- BiInO3 (Pna21): r²SCAN average phonon frequency of the Bi atoms 103 cm-1, average phonon frequency of the In atoms 171 cm-1, average phonon frequency of the O atoms 372 cm-1
- Li5NbO5 (C2/c, monoclinic): r²SCAN average phonon frequency of the Li atoms 401 cm-1, average phonon frequency of the Nb atoms 273 cm-1, average phonon frequency of the O atoms 419 cm-1
- Ba4Sn3O10 (I4/mmm): r²SCAN average phonon frequency of the Ba atoms 109 cm-1, average phonon frequency of the Sn atoms 218 cm-1, average phonon frequency of the O atoms 367 cm-1
- As4Ba3In2 (C2/m, monoclinic): r2SCAN+rVV10 average phonon frequency of the Ba atoms 80 cm-1, average phonon frequency of the In atoms 111 cm-1, average phonon frequency of the As atoms 131 cm-1
- Ge2HoIr (Immm, orthorhombic): r²SCAN average phonon frequency of the Ho atoms 96 cm-1, average phonon frequency of the Ir atoms 129 cm-1, average phonon frequency of the Ge atoms 182 cm-1
- AgBiP2Se6 (R-3, rhombohedral): r2SCAN+rVV10 average phonon frequency of the Ag atoms 49 cm-1, average phonon frequency of the Bi atoms 73 cm-1, average phonon frequency of the P atoms 365 cm-1, average phonon frequency of the Se atoms 132 cm-1
- Ba2CaSe3 (P-3m1): r2SCAN+rVV10 average phonon frequency of the Ba atoms 91 cm-1, average phonon frequency of the Ca atoms 155 cm-1, average phonon frequency of the Se atoms 115 cm-1
- Mn2O6SnZn (R3, rhombohedral): r2SCAN+U average phonon frequency of the Zn atoms 158 cm-1, average phonon frequency of the Mn atoms 271 cm-1, average phonon frequency of the Sn atoms 206 cm-1, average phonon frequency of the O atoms 431 cm-1
- Ca2GeO4 (calcium orthogermanate) (P21/c, monoclinic): r²SCAN average phonon frequency of the Ca atoms 214 cm-1, average phonon frequency of the Ge atoms 302 cm-1, average phonon frequency of the O atoms 421 cm-1
- stannite BeCu2S4Sn: r²SCAN average phonon frequency of the Cu atoms 118 cm-1, average phonon frequency of the Be atoms 454 cm-1, average phonon frequency of the Sn atoms 140 cm-1, average phonon frequency of the S atoms 273 cm-1
- Pb2Te3 (C2/c, monoclinic): r2SCAN+rVV10 average phonon frequency of the Pb atoms 53 cm-1, average phonon frequency of the Te atoms 84 cm-1
- CrIrO6Zn (P42nm, tetragonal): r²SCAN average phonon frequency of the Zn atoms 184 cm-1, average phonon frequency of the Cr atoms 282 cm-1, average phonon frequency of the Ir atoms 205 cm-1, average phonon frequency of the O atoms 452 cm-1
- CaCoGe2O6 (C2/c, monoclinic): r2SCAN+U average phonon frequency of the Ca atoms 210 cm-1, average phonon frequency of the Co atoms 206 cm-1, average phonon frequency of the Ge atoms 296 cm-1, average phonon frequency of the O atoms 462 cm-1
- Bi4Mg5Sr (P-3m1, trigonal): r2SCAN+rVV10 average phonon frequency of the Sr atoms 101 cm-1, average phonon frequency of the Mg atoms 190 cm-1, average phonon frequency of the Bi atoms 71 cm-1
- EuCrTeO6 (P-31c): r²SCAN mean vibrational frequency 374 cm-1, Debye temperature from the mean phonon frequency 717 K, widest gap in the phonon density of states 37 cm-1, vibrational zero-point energy 69.5 meV per atom, specific heat at constant volume at 298 K 0.392 kJ/(kg K)
- Co3CuMg2O8 (R3m, rhombohedral): r2SCAN+U mean vibrational frequency 424 cm-1, Debye temperature from the mean phonon frequency 813 K, widest gap in the phonon density of states 12 cm-1, vibrational zero-point energy 78.8 meV per atom, specific heat at constant volume at 298 K 0.589 kJ/(kg K)